Calculated properties

gaseous HfCp2Br2⁺, doublet, cation of: dibromobis(cyclopentadienyl)hafnium by ωB97X-D3(BJ) -> highest Hirshfeld spin population on one cyclopentadienyl ligand 0.49, Hirshfeld spin population on each Br atom 0.07
amorphous Si3N4 with 4.3 NH2 and 4.3 NH per nm², reaction N-H* + HfCp2Me2 → N-Hf(C5H5)2Me* + CH4 (HfCp2Me2 = bis(cyclopentadienyl)dimethylhafnium) at a full inhibitor layer of butanal (bound by butanal → C4H8O*; 0.9 per nm²), 1.16 nm² cell by r2SCAN+rVV10 (remark: not checked against measurements; its edge-sharing tetrahedra may be unusually reactive; one patch of a glass that a learned potential made; the slab has a lower form) -> transition-state energy relative to the separated reactants 0.05 eV, activation barrier from the adsorbed state 0.95 eV, inhibitor-induced shift in transition-state energy (inhibited minus uninhibited surface, each at its best site) -0.01 eV, reaction energy with the products still adsorbed, referenced to the separated reactants -1.85 eV, overall reaction energy, separated reactants to separated products -1.69 eV